Simulation summary

Formula, Space group, System, Method, Result
HfZr2In, "P4/mmm, No. 123", -, r2SCAN, V/N 23 Å3/atom
AgMn2Cl8, "P-1, No. 2", -, r2SCAN+U+rVV10, total magnetic moment per atom 0.0 μ_B/atom
YNi3B, "Imma, No. 74", -, r2SCAN, average Bader volume per Y atom 15.2 Å^3; average Bader volume per Ni atom 14.5 Å^3; average Bader volume per B atom 8.6 Å^3
La2CoNiC, "P4/mmm, No. 123", -, r2SCAN, free-carrier plasma energy without interband screening 3.11 eV; unscreened plasma energy (minimum over polarisation directions) 2.78 eV; first (lowest) plasmon energy 9.59 eV; LSPR quality factor −ε′/ε″ (λ = 633 nm) 0.14; percentage of solar radiation absorbed by an opaque slab 45 %; daylight transmission at 10 nm thickness 26 %
Zr2AsS2, "R-3m, No. 166", -, r2SCAN+rVV10, mean Bader charge on zirconium atoms 1.94 e; mean Bader charge on arsenic atoms -1.66 e; mean Bader charge on sulfur atoms -1.11 e
Cr2MnFeAl2, "P4mm, No. 99", -, r2SCAN, total magnetic moment per atom 0.0 μ_B/atom
TlInHfF6, P42nm, -, r2SCAN, principal EFG component V_zz at the Hf site 9.44 ×10²¹ V/m²; asymmetry parameter η of the Hf EFG tensor 0.81; Hf quadrupolar coupling magnitude 769 MHz; highest NQR transition frequency for Hf 153 MHz
CoGeTeO6, "P-31c, No. 163", -, r2SCAN+U, first-order pressure coefficient of the electronic gap 6.1 meV/GPa; computed derivative of the band gap with respect to ln V -0.88 eV; computed dE_g^dir/d ln V -0.35 eV; logarithmic volume derivative of the magnetic moment 0.01; B 143 GPa
Rb3Tl3SnO8, "R-3m, No. 166", -, r2SCAN, principal EFG component V_zz at the Rb site -12.1 ×10²¹ V/m²; asymmetry parameter η of the Rb EFG tensor 0.35; Rb quadrupolar coupling magnitude 39.1 MHz; highest NQR transition frequency for Rb 20.0 MHz; principal EFG component V_zz at the Tl site 18.5 ×10²¹ V/m²; asymmetry parameter η of the Tl EFG tensor 0.00
Ca2CoNb2O8, "C2/c, No. 15", -, r2SCAN+U, energy above hull (E_hull) 99 meV per atom; mass density 4.74 g/cm^3
NpBr3, "P6_3/m, No. 176", Np-237 Mossbauer data, r2SCAN, Np Mössbauer shift δ (w.r.t. NpAl2) 34 mm/s
Sr4AgAuN2, "Amm2, No. 38", -, r2SCAN, L* value 71; CIELAB a* 3; CIELAB b* 5; CIELAB chroma C* 6